Calculated properties

Vanadium incorporated on the Al sublattice in sapphire (Al2O3) (charge +1, spin 1/2, about C1 symmetry) was studied in HSE, where its total aluminum spin population equals 0.01 electrons, its total oxygen spin population equals 0.03 electrons and its total vanadium spin population equals 0.96 electrons.
Within PBEsol on HSE06 geometries, a Zr–O defect pair (Zr_Al–O_N) in 2H-AlN (charge 0, spin 1, about Cs symmetry) (remark: the ground state is unsure) is found to have a total aluminum spin population of 0.50 electrons, a total nitrogen spin population of 0.42 electrons, a total oxygen spin population of 0.12 electrons and a total zirconium spin population of 0.96 electrons.
Within DD-PBE0 on HSE06 geometries, Al on Hf's site next to Ta on Hf's site in HfZrO4 (Pc) (polar orthorhombic phase, Hf and Zr in alternate (001) planes, charge -1, spin 1/2, about C1 symmetry) is found to have a total aluminum spin population of 0.00 electrons, a total hafnium spin population of 0.02 electrons, a total oxygen spin population of 0.23 electrons, a total tantalum spin population of 0.68 electrons and a total zirconium spin population of 0.08 electrons.
Within DD-PBE0 on HSE06 geometries, Al incorporated on the Ge sublattice (Al_Ge) in α-quartz GeO2 (charge +1, spin 1, about C2 symmetry) is found to have a total aluminum spin population of -0.01 electrons, a total germanium spin population of -0.02 electrons and a total oxygen spin population of 2.04 electrons.